Computed values

r²SCAN predicts that Ba8Ag2Al (space group Cm) has a mean Bader basin volume (Ba) of 47.7 Å³, a mean Bader basin volume (Ag) of 55.4 Å³ and a mean Bader basin volume (Al) of 62.3 Å³.
r²SCAN gives Hf$_{2}$NbC$_{3}$ (space group Pnma, orthorhombic) a mean Bader basin volume (Hf) of 10.8 Å³, a mean Bader basin volume (Nb) of 11.3 Å³ and a mean Bader basin volume (C) of 13.1 Å³.
r²SCAN gives Ti3TaMn2 (space group P4/mmm) a mean Bader basin volume (Ti) of 10.6 Å³, a mean Bader basin volume (Ta) of 22.6 Å³ and a mean Bader basin volume (Mn) of 17.1 Å³.
r²SCAN gives Sr$_{3}$Ca$_{2}$Cu (space group Immm, orthorhombic) a mean Bader basin volume (Sr) of 31.6 Å³, a mean Bader basin volume (Ca) of 61.1 Å³ and a mean Bader basin volume (Cu) of 48.7 Å³.